We ran GGA-PBEsol on the band of the antisymmetric deformation of CH3 bonded to O (4 modes per cell) at the reacting site after the step O-H* + O-Hf(OMe)3* → (O)2Hf(OMe)2* + MeOH (earlier: Hf(OMe)4 monomer binds at O-H and loses OMe as MeOH) on amorphous SiO₂ surface carrying 4.1 × 10¹⁴ OH/cm² (A_cell = 1.5 nm²) (remark: not checked against measurements; one small patch, and a learned potential made the glass; the product may have lower forms) and found that its I_IR per cell (E ⊥ surface) is 9.1 km/mol.